Simulation summary

| Formula | Symmetry | System | Functional | Formation energy [eV/atom] |
|---|---|---|---|---|
| Ga2AlP3 | P3m1 | - | r2SCAN meta-GGA | -0.60 |
| Sr2AgAlAs2Se | P2/m | - | HSE06 hybrid DFT | -1.18 |
| AlWO4 | P-421m | - | r2SCAN+U | -2.62 |
| Rb3Cr7O12 | C2/m | - | r2SCAN meta-GGA | -2.26 |
| GaTaF6 | P2/c | - | r2SCAN+rVV10 | -3.07 |
| Mn2FeNi6Ir3 | P-3m1 | - | r2SCAN meta-GGA | -0.16 |
| Hf3NbO | Pm-3m | - | r2SCAN meta-GGA | -1.11 |
| La47HfAl16 | I4/mmm | - | r2SCAN meta-GGA | -0.21 |
| BaCeO2(O2) | P42/mmc | - | r2SCAN meta-GGA | -2.85 |
| BaGe2O5 (barium digermanate) | Cmce | - | HSE06 hybrid DFT | -2.09 |
| Na3NiAu2Bi3 | P-62m | - | r2SCAN meta-GGA | -0.26 |
| LuV30C30H | R-3 | - | r2SCAN meta-GGA | -0.53 |
| Ga2SiO5 | Pnnm | - | HSE06 hybrid DFT | -2.31 |
| Zn3BeS4 | I-42m | - | r2SCAN+rVV10 | -1.03 |
| Cs2AsSe2 | P21/c | - | r2SCAN+rVV10 | -1.03 |
| Sc5Zr7Ni8Cu4Sn12 | Cm | - | r2SCAN meta-GGA | -0.68 |
| La8PtTa6MoO32 | P1 | - | r2SCAN meta-GGA | -3.25 |
| Be8Ge8BiP15 | P1 | - | r2SCANh | -0.29 |
| GaTeI | Pnma | - | r2SCAN+rVV10 | -0.49 |
| Pa2GeO6 | C2/c | - | r2SCAN meta-GGA | -3.18 |
| Sm2BiSb | P-6m2 | treated as non-magnetic | r2SCAN meta-GGA | -1.27 |
| ordered Mg0.25Cd0.75I2 | P63mc | - | HSE06+D3 | -0.81 |
| Rb2TeO3 (rubidium tellurite) | P21/c | - | r2SCAN+rVV10 | -1.66 |
| Sr3SbI3 | I4132 | - | r2SCAN meta-GGA | -1.77 |
| Sr4La3Pd17 | P-43m | - | r2SCAN meta-GGA | -0.68 |
| CuHgBe2InTe5 | C2221 | - | HSE06 hybrid DFT | -0.39 |
| Sr9O6N2 | P-31m | - | HSE06 hybrid DFT | -2.04 |
| TbCo2As2 | I4/mmm | - | r2SCAN meta-GGA | -0.73 |
| Ag3Ge5As6 | I-4 | - | r2SCAN meta-GGA | -0.03 |
| SrPbV2O8 | C2/c | - | r2SCAN+U | -2.27 |
| ordered Ta0.4Nb0.6Re | P4/mmm | - | r2SCAN meta-GGA | -0.42 |
| NaAl3As2Te2 | P-4m2 | - | r2SCAN+rVV10 | -0.66 |